{"formula": "AcSF", "sg": "P4/nmm", "case": "interstitial F", "xc": "r2SCAN with HSE06 band edges", "(+/−) transition level above the valence band [eV]": 1.54, "(+/−) transition level below the conduction band [eV]": 1.38}
{"formula": "zinc blende AlP", "sg": "F4̄3m", "case": "Alᵢ defect", "xc": "r2SCAN with HSE06 band edges", "(+/0) donor level above the valence band [eV]": 2.24, "(+/0) donor level below the conduction band [eV]": 0.05}
{"formula": "orthorhombic Ba₃Sr₄O₇", "sg": "Immm", "case": "V_Ba defect, site 4i at 0 0 0.15", "xc": "r2SCAN with HSE06 band edges", "remark": "further charges may be stable", "(−/2−) double acceptor level above the valence band [eV]": 0.87, "(−/2−) double acceptor level below the conduction band [eV]": 2.99}
{"formula": "rhombohedral Cd₅SeS₄", "sg": "R3m", "case": "Hᵢ defect", "xc": "r2SCAN+rVV10 with HSE06 band edges", "(+/−) transition level above the valence band [eV]": 1.58, "(+/−) transition level below the conduction band [eV]": 0.13}